Calculated properties

PtNiSi (F-43m) by SCAN -> density of states within about 0.2 eV of the Fermi level 0.607 states/eV per atom, mean Fermi velocity 6.705 10⁵ m/s
TiMoN2 (P-3m1), (0001) biaxial strain, ε = +1% by AM05 (remark: doubtful) -> density of states within about 0.2 eV of the Fermi level 0.310 states/eV per atom
BiNb2AsS4 (P-3m1) by PBE -> density of states within about 0.2 eV of the Fermi level 0.290 states/eV per atom
AuFeOS (R3m), (0001) biaxial strain, ε = +2.4% by rev-vdW-DF2 (remark: doubtful: the average over energy may be far from the value at the Fermi level itself, and can even change the other way) -> density of states within about 0.2 eV of the Fermi level 0.458 states/eV per atom, mean Fermi velocity 2.692 10⁵ m/s, spin polarisation near the Fermi level -32.26 %
Zr3Ti3In2C2 (P-4m2) by PBEsol -> density of states within about 0.2 eV of the Fermi level 0.636 states/eV per atom
1T-NbSe2 (P-3m1) by optB88-vdW -> density of states within about 0.2 eV of the Fermi level 0.659 states/eV per atom, mean Fermi velocity 4.152 10⁵ m/s
Fe3AlB (Pm-3m) by PBEsol -> density of states within about 0.2 eV of the Fermi level 0.733 states/eV per atom, spin polarisation near the Fermi level -67.13 %, largest spin moment on one atom 1.437 μB
NbAl2 (I4/mmm), at 3 GPa by PW91 -> density of states within about 0.2 eV of the Fermi level 0.698 states/eV per atom, mean Fermi velocity 4.577 10⁵ m/s
ordered Hf0.25Ti0.75Si (Pm), under uniaxial strain of +2% in the [010] direction by PBE -> density of states within about 0.2 eV of the Fermi level 0.295 states/eV per atom, energy relative to the unstrained cell 3.586 meV/atom, uniaxial stress, positive in tension 3.910 GPa
θ-Ga2Cu by PBE -> density of states within about 0.2 eV of the Fermi level 0.353 states/eV per atom, mean Fermi velocity 10.68 10⁵ m/s
BaSrCu2O4 (Amm2), -0.8% uniaxial strain along [100] by PBEsol -> density of states within about 0.2 eV of the Fermi level 0.181 states/eV per atom
CaMnFeP2 (I-4m2), (001) biaxial strain, ε = -1% by r2SCAN -> density of states within about 0.2 eV of the Fermi level 0.819 states/eV per atom
HfTa2Nb2C5 (R-3m), (0001) biaxial strain, ε = -4.5% by r2SCAN -> density of states within about 0.2 eV of the Fermi level 0.291 states/eV per atom
Fe2MnNi (P2/m) by r2SCAN (remark: not the ground state) -> density of states within about 0.2 eV of the Fermi level 0.742 states/eV per atom, mean Fermi velocity 2.983 10⁵ m/s, spin polarisation near the Fermi level -57.04 %, largest spin moment on one atom 3.309 μB
HfTa2TiSi4 (R3m) by rSCAN -> density of states within about 0.2 eV of the Fermi level 0.525 states/eV per atom
MgGeSe3, sheet by PBEsol -> density of states within about 0.2 eV of the Fermi level 0.416 states/eV per atom
ordered Hf0.5Ti0.5Se2, 2D slab by PW91 (remark: doubtful) -> density of states within about 0.2 eV of the Fermi level 0.140 states/eV per atom
MnCoPtNi (Pmmm) by PBEsol (remark: doubtful) -> density of states within about 0.2 eV of the Fermi level 1.116 states/eV per atom, spin polarisation near the Fermi level 32.90 %
TiSnSe4, 2D slab, in-plane strain: +0.75%, biaxial by PBE -> density of states within about 0.2 eV of the Fermi level 0.205 states/eV per atom
ScTe2Bi3Se (R3m) by r²SCAN+D3(BJ) -> density of states within about 0.2 eV of the Fermi level 0.481 states/eV per atom
Ni2AuSn (P4/mmm), (001) biaxial strain, ε = +3.6% by LDA -> density of states within about 0.2 eV of the Fermi level 0.462 states/eV per atom, mean Fermi velocity 4.507 10⁵ m/s, energy relative to the unstrained cell 10.42 meV/atom, mean in-plane stress, positive in tension 3.257 GPa
MoVSeTe3 (P3m1) by rev-vdW-DF2 (remark: doubtful) -> density of states within about 0.2 eV of the Fermi level 0.286 states/eV per atom, spin polarisation near the Fermi level -15.19 %
NbN (P6_3/mmc), in the unit cell of MoN by PBE -> density of states within about 0.2 eV of the Fermi level 0.285 states/eV per atom, mean Fermi velocity 4.651 10⁵ m/s
PbTiGe2 (Pmm2), in the unit cell of PbSiGe2 by AM05 -> density of states within about 0.2 eV of the Fermi level 0.594 states/eV per atom, mean Fermi velocity 2.537 10⁵ m/s
ZrWSi (Ima2) by MS2 -> density of states within about 0.2 eV of the Fermi level 0.518 states/eV per atom
AuAgCd2 (Fm-3m) by PBE -> density of states within about 0.2 eV of the Fermi level 0.259 states/eV per atom, mean Fermi velocity 14.28 10⁵ m/s, Drude plasma energy (mean over directions) 8.521 eV, resistivity times mean free path, ρλ (mean over directions) 9.734 10⁻¹⁶ Ω m²
WCrSi4 (Cmmm), (001) biaxial strain, ε = -0.8% by BLYP -> density of states within about 0.2 eV of the Fermi level 0.091 states/eV per atom
Co3Cu3Sn2 (R3m) by r²SCAN+rVV10 -> density of states within about 0.2 eV of the Fermi level 0.522 states/eV per atom, spin polarisation near the Fermi level -45.56 %, largest spin moment on one atom 1.900 μB
ZrTe2 (P-3m1) by LDA (VWN) -> density of states within about 0.2 eV of the Fermi level 0.344 states/eV per atom, mean Fermi velocity 5.352 10⁵ m/s
Hf2Ag (I4/mmm) by PBEsol -> density of states within about 0.2 eV of the Fermi level 0.416 states/eV per atom, mean Fermi velocity 4.699 10⁵ m/s, Drude plasma energy (mean over directions) 3.724 eV, Drude plasma energy (in the basal plane) 3.686 eV, Drude plasma energy (along c) 3.800 eV, resistivity times mean free path, ρλ (mean over directions) 18.89 10⁻¹⁶ Ω m²
ordered In0.5Ga0.5S (P4/mmm) by PBEsol -> density of states within about 0.2 eV of the Fermi level 0.357 states/eV per atom
Hf2Si (I4/mcm) by optB88-vdW -> density of states within about 0.2 eV of the Fermi level 0.423 states/eV per atom